## amorphous SiO₂ surface bearing 4.1 OH groups per nm², reaction O-[C3H9Si]* + Ru(acac)2(CO)2 → O-Ru(acac)(CO)2* + [C3H9Si]acac (Ru(acac)2(CO)2 = bis(acetylacetonato)dicarbonylruthenium) at a full inhibitor layer of (dimethylamino)trimethylsilane (bound by SiMe3(NMe2) + H* → SiC3H9* + C2H7N; 2.8 per nm²), less one molecule per cell,, 1.45 nm² cell, gas at 10 Pa
transition-state theory on r2SCAN+rVV10 results
remark: not checked against measurements; a higher saddle may lie on the way; crowded by its periodic images; one patch of a glass that a learned potential made; the slab has a lower form; with estimated vibrations
log10 of the net rate per site in s⁻¹ at 150 °C, ignoring competing reactions: -32.2
log10 of the net rate per site in s⁻¹ at 250 °C, ignoring competing reactions: -26.8
log10 of the net rate per site in s⁻¹ at 350 °C, ignoring competing reactions: -23.1